{"formula": "SnCuO2", "sg": "P4mm", "case": "sheet, 3 layers", "xc": "DFT (LDA)", "remark": "doubtful", "mean density of states in a window of roughly ±0.2 eV centred on E_F [states/eV per atom]": 0.476}
{"formula": "Au3Bi", "sg": "Pmmn", "case": "(100) surface, slab thickness = 4.6 Å", "xc": "DFT-PBE", "remark": "doubtful", "mean density of states in a window of roughly ±0.2 eV centred on E_F [states/eV per atom]": 0.310}
{"formula": "Li2Pt", "sg": "P6/mmm", "case": "(11-20) surface, slab thickness = 10.4 Å", "xc": "DFT-PBE", "mean density of states in a window of roughly ±0.2 eV centred on E_F [states/eV per atom]": 0.258}
{"formula": "In2GaN2As", "sg": "Imm2", "case": "(010) surface, slab thickness = 3.7 Å", "xc": "DFT (LDA)", "remark": "doubtful", "mean density of states in a window of roughly ±0.2 eV centred on E_F [states/eV per atom]": 0.052}